Simulation summary

Within r²SCAN, DyRhSi (101) in Pnma, No. 62 is found to have a specific surface energy of 1.3 J m-2.
Sr10MnRu4O20 in I4/mmm, No. 139 was studied in r²SCAN, where its bulk elastic modulus equals 142 GPa.
A dilute Rh dopant in Ti4AlC3 in P63/mmc, No. 194 was studied in r²SCAN, where its solution energy of Rh equals 0.09 eV, its Rh solution enthalpy at saturation equals 2.04 eV and its ΔV per Rh atom equals -3.0 Å³.
Pd2Ag4Zn in I4/mmm was studied in r²SCAN, where its formation energy from the elements equals -0.2 eV/atom.
Within r2SCAN+rVV10, Ti2MoPb (001) in P4/mmm, No. 123 is found to have a specific surface energy of 1.4 J m-2.
Within HSE, Na2LiAlH6 in Fm-3m is found to have a formation energy from the elements of -0.3 eV/atom.
Within HSE06+D3, Ga2GeS in I-42d is found to have a net magnetization of 0.0 μB per atom.
Within r²SCAN, TiGeSi (041) in Cmcm, No. 63 is found to have a work function φ of 4.7 eV.
Sc6CoNi2 in Immm, No. 71 was studied in r²SCAN, where its G equals 31 GPa and its Young's modulus (Y) equals 81 GPa.
Within r2SCAN+rVV10, Mg2ZnTe3 in Cc, No. 9 is found to have a percentage of total facet area from the dominant form in the equilibrium morphology of 33 % and an equilibrium morphology sphericity of 0.90.
Within r²SCAN, Ni16GeP5 (1-11) in P-1, No. 2 (spin polarization neglected) is found to have a specific surface energy of 1.9 J m-2.
The (211) surface of Al2AsSe in P4/mmm was studied in r²SCAN, where its work function φ equals 4.5 eV.
Sr3Ag2 (0001) in R-3, No. 148 was studied in r²SCAN, where its work function φ equals 2.6 eV.
Within r²SCAN, Eu5Zr3S12 in P-62m, No. 189 is found to have a formation energy from the elements of -2.1 eV/atom.
Within r2SCAN+rVV10, BaRhSn4 in Cmcm is found to have a net magnetization of 0.0 μB per atom.
Within r2SCAN+U, the (11-2) surface of NdVO3 in P21/m is found to have a specific surface energy of 1.4 J m-2.